DFT results

[r2SCAN+rVV10] C₆H₆CdCl₂N₄ in No. 14: effective mass of electrons at an angle of 3° to [101̄] = 15 mₑ, electron effective mass me* at 27° from the (001) normal = 43 mₑ
[HSE06 hybrid DFT] LaPtSb in No. 156: calculated band-gap energy (incl. SOC) = 0.00 eV
[r2SCAN meta-GGA] Hf₂CTe in No. 160: mean net atomic charge of Hf from Bader analysis = 1.70 e, mean net atomic charge of C from Bader analysis = -2.27 e, mean net atomic charge of Te from Bader analysis = -1.13 e
[r2SCAN+rVV10] C₁₃H₁₆N₂O₃ in No. 2: 11 component of the elastic stiffness tensor in Voigt notation = 20.4 GPa, 12 component of the elastic stiffness tensor in Voigt notation = 12.1 GPa, 13 component of the elastic stiffness tensor in Voigt notation = 16.2 GPa, 22 component of the elastic stiffness tensor in Voigt notation = 25.1 GPa, 23 component of the elastic stiffness tensor in Voigt notation = 14.7 GPa, 33 component of the elastic stiffness tensor in Voigt notation = 26.5 GPa
[r2SCAN meta-GGA] RbAg₂AsO₄ in No. 121: 4p-projected electron count per As site in the occupied bands = 1.2, DOS-weighted average of E − E_VBM over occupied As 4p states = -5.70 eV, 2p-projected electron count per O site in the occupied bands = 5.1, DOS-weighted average of E − E_VBM over occupied O 2p states = -3.56 eV
[r2SCAN meta-GGA] Au3In2Sb in Immm: minimum Au–In interatomic distance = 2.82 Å, minimum Au–Sb interatomic distance = 2.84 Å
[r2SCAN meta-GGA] Au₂Zn₃Sn₂ in No. 194: 5d-projected electron count per Au site in the occupied bands = 9.6, EF-referenced center of mass of the occupied Au 5d partial DOS = -5.71 eV, 3d-projected electron count per Zn site in the occupied bands = 10, EF-referenced center of mass of the occupied Zn 3d partial DOS = -8.01 eV, 5s-projected electron count per Sn site in the occupied bands = 1.7, EF-referenced center of mass of the occupied Sn 5s partial DOS = -7.39 eV
[r2SCAN meta-GGA] CsRb₂Al₃F₁₂ in No. 166: minimum Al–F interatomic distance = 1.74 Å, minimum Cs–F interatomic distance = 2.82 Å, minimum Rb–F interatomic distance = 2.82 Å